We ran Boltzmann equation in the hybrid HSE06, with Cd's mass set to 200.6 on Mg3CdO4 [Pmn21] (temperature: 300, mass of: Cd, mass: 200.6) and found that its mean lattice thermal conductivity at 300 K by the Boltzmann equation in HSE06, with one element's mass changed is 20.97 W/(m K), its lattice thermal conductivity in its best direction at 300 K by the Boltzmann equation in HSE06, with one element's mass changed is 24.28 W/(m K), its lattice thermal conductivity in its worst direction at 300 K by the Boltzmann equation in HSE06, with one element's mass changed is 18.58 W/(m K), its ratio of the best direction's lattice thermal conductivity to the worst's at 300 K by the Boltzmann equation in HSE06, with one element's mass changed is 1.31, its mean lattice thermal conductivity with one isotope of each element at 300 K by the Boltzmann equation in HSE06, with one element's mass changed is 22.20 W/(m K) and its mean width of the phonons, as a share of their frequency, at 300 K by the Boltzmann equation in HSE06, with one element's mass changed is 0.77 %. We ran Boltzmann equation in the hybrid HSE06, with Ga's mass set to 52 on CoGa2O4 [Fd-3m] (temperature: 300, mass of: Ga, mass: 52.0) (remark: without scattering by spins) and found that its mean lattice thermal conductivity at 300 K by the Boltzmann equation in HSE06, with one element's mass changed is 24.59 W/(m K), its lattice thermal conductivity in its best direction at 300 K by the Boltzmann equation in HSE06, with one element's mass changed is 24.59 W/(m K), its lattice thermal conductivity in its worst direction at 300 K by the Boltzmann equation in HSE06, with one element's mass changed is 24.59 W/(m K), its ratio of the best direction's lattice thermal conductivity to the worst's at 300 K by the Boltzmann equation in HSE06, with one element's mass changed is 1.00, its mean lattice thermal conductivity with one isotope of each element at 300 K by the Boltzmann equation in HSE06, with one element's mass changed is 24.70 W/(m K) and its lattice thermal conductivity along a at 300 K by the Boltzmann equation in HSE06, with one element's mass changed is 24.59 W/(m K). We ran Boltzmann equation in the hybrid HSE06, with Zr's mass set to 12 on ZrNa₂Te₃ [C2/m] (temperature: 300, mass of: Zr, mass: 12.0) and found that its mean lattice thermal conductivity at 300 K by the Boltzmann equation in HSE06, with one element's mass changed is 0.94 W/(m K), its lattice thermal conductivity in its best direction at 300 K by the Boltzmann equation in HSE06, with one element's mass changed is 1.14 W/(m K), its lattice thermal conductivity in its worst direction at 300 K by the Boltzmann equation in HSE06, with one element's mass changed is 0.65 W/(m K), its ratio of the best direction's lattice thermal conductivity to the worst's at 300 K by the Boltzmann equation in HSE06, with one element's mass changed is 1.75, its mean lattice thermal conductivity with one isotope of each element at 300 K by the Boltzmann equation in HSE06, with one element's mass changed is 0.94 W/(m K) and its mean width of the phonons, as a share of their frequency, at 300 K by the Boltzmann equation in HSE06, with one element's mass changed is 7.30 %. When TaCuO₃ [C2/m] (temperature: 300, mass of: Cu, mass: 254.0) is calculated with Boltzmann equation in the hybrid HSE06, with Cu's mass set to 254, the mean lattice thermal conductivity at 300 K by the Boltzmann equation in HSE06, with one element's mass changed is 4.06 W/(m K), the lattice thermal conductivity in its best direction at 300 K by the Boltzmann equation in HSE06, with one element's mass changed is 6.73 W/(m K), the lattice thermal conductivity in its worst direction at 300 K by the Boltzmann equation in HSE06, with one element's mass changed is 2.56 W/(m K), the ratio of the best direction's lattice thermal conductivity to the worst's at 300 K by the Boltzmann equation in HSE06, with one element's mass changed is 2.63, the mean lattice thermal conductivity with one isotope of each element at 300 K by the Boltzmann equation in HSE06, with one element's mass changed is 4.10 W/(m K) and the mean width of the phonons, as a share of their frequency, at 300 K by the Boltzmann equation in HSE06, with one element's mass changed is 2.30 %. We ran Boltzmann equation in the hybrid HSE06, with S's mass set to 128 on Zn₂SiS₄ [I4̄2m] (temperature: 300, mass of: S, mass: 128.0) and found that its mean lattice thermal conductivity at 300 K by the Boltzmann equation in HSE06, with one element's mass changed is 7.74 W/(m K), its lattice thermal conductivity in its best direction at 300 K by the Boltzmann equation in HSE06, with one element's mass changed is 10.19 W/(m K), its lattice thermal conductivity in its worst direction at 300 K by the Boltzmann equation in HSE06, with one element's mass changed is 6.51 W/(m K), its ratio of the best direction's lattice thermal conductivity to the worst's at 300 K by the Boltzmann equation in HSE06, with one element's mass changed is 1.56, its mean lattice thermal conductivity with one isotope of each element at 300 K by the Boltzmann equation in HSE06, with one element's mass changed is 7.87 W/(m K) and its mean width of the phonons, as a share of their frequency, at 300 K by the Boltzmann equation in HSE06, with one element's mass changed is 0.94 %. When Zn4Te3S [P-43m] (temperature: 300, mass of: S, mass: 16.0) is calculated with Boltzmann equation in the hybrid HSE06, with S's mass set to 16, the mean lattice thermal conductivity at 300 K by the Boltzmann equation in HSE06, with one element's mass changed is 10.55 W/(m K), the lattice thermal conductivity in its best direction at 300 K by the Boltzmann equation in HSE06, with one element's mass changed is 10.55 W/(m K), the lattice thermal conductivity in its worst direction at 300 K by the Boltzmann equation in HSE06, with one element's mass changed is 10.55 W/(m K), the ratio of the best direction's lattice thermal conductivity to the worst's at 300 K by the Boltzmann equation in HSE06, with one element's mass changed is 1.00, the mean lattice thermal conductivity with one isotope of each element at 300 K by the Boltzmann equation in HSE06, with one element's mass changed is 11.01 W/(m K) and the mean width of the phonons, as a share of their frequency, at 300 K by the Boltzmann equation in HSE06, with one element's mass changed is 1.07 %. We ran Boltzmann equation in the hybrid HSE06, with Cd's mass set to 65 on CdCu₂SiTe₂S₂ [C2] (temperature: 300, mass of: Cd, mass: 65.0) and found that its mean lattice thermal conductivity at 300 K by the Boltzmann equation in HSE06, with one element's mass changed is 3.64 W/(m K), its lattice thermal conductivity in its best direction at 300 K by the Boltzmann equation in HSE06, with one element's mass changed is 3.80 W/(m K), its lattice thermal conductivity in its worst direction at 300 K by the Boltzmann equation in HSE06, with one element's mass changed is 3.36 W/(m K), its ratio of the best direction's lattice thermal conductivity to the worst's at 300 K by the Boltzmann equation in HSE06, with one element's mass changed is 1.13, its mean lattice thermal conductivity with one isotope of each element at 300 K by the Boltzmann equation in HSE06, with one element's mass changed is 3.68 W/(m K) and its mean width of the phonons, as a share of their frequency, at 300 K by the Boltzmann equation in HSE06, with one element's mass changed is 3.17 %. We ran Boltzmann equation in the hybrid HSE06, with Ca's mass set to 138.9 on VCa₂N₃ [C2/c] (temperature: 300, mass of: Ca, mass: 138.9) and found that its mean lattice thermal conductivity at 300 K by the Boltzmann equation in HSE06, with one element's mass changed is 2.39 W/(m K), its lattice thermal conductivity in its best direction at 300 K by the Boltzmann equation in HSE06, with one element's mass changed is 2.61 W/(m K), its lattice thermal conductivity in its worst direction at 300 K by the Boltzmann equation in HSE06, with one element's mass changed is 2.20 W/(m K), its ratio of the best direction's lattice thermal conductivity to the worst's at 300 K by the Boltzmann equation in HSE06, with one element's mass changed is 1.18, its mean lattice thermal conductivity with one isotope of each element at 300 K by the Boltzmann equation in HSE06, with one element's mass changed is 2.41 W/(m K) and its mean width of the phonons, as a share of their frequency, at 300 K by the Boltzmann equation in HSE06, with one element's mass changed is 2.70 %.